First-principles data

With r2SCAN, of the electrons alone, at long wavelengths, we obtain for GeICl (Pnma) a birefringence of 0.578 and a refractive index of 2.355.

With r2SCAN, of the electrons alone, we obtain for MgBe2Br6 (C2/m) a birefringence of 0.046 and a refractive index of 1.841.

With r2SCAN, of the electrons alone, we obtain for LiAu(OH)2 (Ibam) a birefringence of 0.483 and a refractive index of 2.032.

Calculations on AgBiS2 (R-3m) with r2SCAN, of the electrons alone yield a birefringence of 0.457 and a refractive index of 3.874.